Computed values

| crystal | symmetry | case | theory | remark | surface energy [J/m2] |
|---|---|---|---|---|---|
| monoclinic Pd8SnSb2 | C2/m | (110) surface, film thickness 7.8 Å | HSE06 hybrid DFT | doubtful: it includes the strain energy of another functional's geometry | 1.21 |
| RhPt2Al4 | R-3m | (0001) surface, 13.7 Å film | TM | doubtful: it includes the strain energy of another functional's geometry | 1.70 |
| PbPo | Fm-3m | (001) surface, 9.9 Å film | GGA-PBEsol | - | 0.26 |
| orthorhombic Mg2Y3Au3In | Amm2 | (010) surface, film thickness 13.0 Å | GGA-PBEsol | - | 1.44 |
| LuAuSi | P-6m2 | (11-20) surface, 8.5 Å film | HSE06 hybrid DFT | doubtful: it includes the strain energy of another functional's geometry | 1.55 |
| trigonal RbCoBiCl6 | P312 | (11-20) surface, film thickness 10.0 Å | HSE06 hybrid DFT | - | 0.14 |
| cubic VCr | Fd-3m | (111) surface, film thickness 13.3 Å | r²SCAN+rVV10 | - | 3.79 |
| tetragonal Y2PtAl | P4/mmm | (110) surface, film thickness 10.0 Å | r2SCAN meta-GGA | - | 1.20 |
| Ce2N2Se | P-3m1 | (10-11) surface, 15.1 Å film | r²SCAN+D3(BJ)-ATM | doubtful: it includes the strain energy of another functional's geometry | 1.49 |
| hexagonal Rh3Cu | P-6m2 | (11-20) surface, film thickness 6.7 Å | r²SCAN+SOC | doubtful: it includes the strain energy of another functional's geometry | 2.38 |
| Ca4S3 | R-3m | (10-11) surface, 3.4 Å film | N12 | doubtful: it includes the strain energy of another functional's geometry | 0.73 |
| trigonal Nb3VGa2C2 | P3m1 | (11-20) surface, film thickness 7.7 Å | HSE06 hybrid DFT | doubtful: it includes the strain energy of another functional's geometry | 2.66 |
| tetragonal MgSc5Ir4 | P4/mmm | (101) surface, film thickness 12.3 Å | PET-MAD-S 1.6 (machine-learned potential) | - | 2.20 |
| orthorhombic Pb2SnS3 | Pmmn | (001) surface, film thickness 11.8 Å | PET-MAD-S 1.6 (machine-learned potential) | - | 0.13 |
| KSmF4 | Pnma | (001) surface, 7.7 Å film | r²SCAN+SOC | doubtful: it includes the strain energy of another functional's geometry | 0.45 |
| tetragonal ScZr4Cu | P4/mmm | (110) surface, film thickness 8.9 Å | vdW-DF3-opt1 | doubtful: it includes the strain energy of another functional's geometry | 1.68 |
| monoclinic ScPd6Ga2 | C2/m | (010) surface, film thickness 4.5 Å | GGA-PBEsol | - | 1.30 |
| tetragonal MgSc5Ni4 | P4/mmm | (110) surface, film thickness 6.7 Å | HISS | doubtful: it includes the strain energy of another functional's geometry | 1.31 |
| LaScSe2 | R-3m | (11-20) surface, 15.9 Å film | GGA-PBEsol | - | 0.95 |
| rhombohedral Sc4PtNi2Au | R-3m | (10-10) surface, film thickness 3.9 Å | HSE06 hybrid DFT | doubtful: it includes the strain energy of another functional's geometry | 1.45 |
| rhombohedral RbLaS2 | R-3m | (11-20) surface, film thickness 4.3 Å | SCAN+rVV10 | doubtful: it includes the strain energy of another functional's geometry | 0.61 |
| cubic Li2PtAl | F-43m | (110) surface, film thickness 8.5 Å | GGA-PBEsol | - | 1.16 |
| BaNiGe | Pnma | (100) surface, 8.8 Å film | PET-MAD-S 1.6 (machine-learned potential) | - | 0.75 |
| In5N2P3 | Cm | (010) surface, 3.9 Å film | r2SCAN meta-GGA | - | 0.63 |
| hexagonal Sc4GaC2Sb | P-6m2 | (11-20) surface, film thickness 5.0 Å | vdW-DF3-opt2 | doubtful: it includes the strain energy of another functional's geometry | 1.68 |
| monoclinic V10Mo | C2/m | (001) surface, film thickness 16.8 Å | GGA-PBEsol | - | 3.16 |
| Mg8La | I4/mmm | (110) surface, 20.3 Å film | optB88-vdW | doubtful: it includes the strain energy of another functional's geometry | 0.69 |
| rhombohedral CoCuAl5 | R3m | (11-20) surface, film thickness 4.2 Å | GGA-PBEsol | - | 1.45 |
| rhombohedral Ni3CuAl3 | R3m | (11-20) surface, film thickness 6.7 Å | HSE06 hybrid DFT | doubtful: it includes the strain energy of another functional's geometry | 1.38 |
| rhombohedral RbWCl6 | R-3m | (11-20) surface, film thickness 9.5 Å | HSE06 hybrid DFT | doubtful: it includes the strain energy of another functional's geometry | 0.01 |
| tetragonal Sc2AgGa2 | P4/mbm | (100) surface, film thickness 13.4 Å | MACE-MPA-0 (machine-learned potential) | - | 1.40 |
| tetragonal CaPdCuGa2 | I-4m2 | (100) surface, film thickness 4.2 Å | PET-MAD-S 1.6 (machine-learned potential) | - | 1.05 |